DFT results

MgZn3O4 (space group I-42m)
functional: r²SCAN
hole effective mass (harmonic mean over directions): 0.752 m₀

MgSiN2 (magnesium silicon nitride) (space group P3m1), cell parameters taken from MgGeN2
functional: PBE+D3(BJ)
remark: doubtful
hole effective mass (harmonic mean over directions): 0.881 m₀

LiBiV4O12 (space group P-1), at a pressure of 7.5 GPa
functional: LDA+U
remark: doubtful
hole effective mass (harmonic mean over directions): 0.795 m₀

Lu3CuS3Te2 (space group P-62m), biaxially strained by -1.5% in the (10-10) plane
functional: GGA-PBE
hole effective mass (harmonic mean over directions): 0.612 m₀
strain energy per atom: 1.993 meV per atom
average in-plane normal stress (+ tensile, − compressive): -0.534 GPa

K3NaCr2O8 (space group P-3m1), +1% uniaxial strain along [0001]
functional: GGA-PBEsol
remark: doubtful
hole effective mass (harmonic mean over directions): 4.128 m₀

ordered W0.5Mo0.5Te2 (space group P-6m2)
functional: LDA (VWN)
remark: doubtful
hole effective mass (harmonic mean over directions): 0.545 m₀

MgNiO2 (space group Fd-3m)
functional: GGA-PBE
remark: doubtful
hole effective mass (harmonic mean over directions): 1.611 m₀

monoclinic zirconia, biaxially strained by -2.25% in the (010) plane
functional: DFT-LDA
hole effective mass (harmonic mean over directions): 1.242 m₀
strain energy per atom: 9.101 meV per atom
average in-plane normal stress (+ tensile, − compressive): -5.700 GPa

Ta3NbN4O4 (space group Cm)
functional: rSCAN
remark: doubtful
hole effective mass (harmonic mean over directions): 1.153 m₀

InAl3B2N6 (space group P3m1)
functional: GGA-PBEsol
hole effective mass (harmonic mean over directions): 0.705 m₀

tetragonal barium titanate, -3% uniaxial strain parallel to [001]
functional: GLLB-SC
remark: doubtful
hole effective mass (harmonic mean over directions): 1.363 m₀

Al3AsSb2 (space group I-4m2)
functional: PBEsol+D3(BJ)
hole effective mass (harmonic mean over directions): 0.194 m₀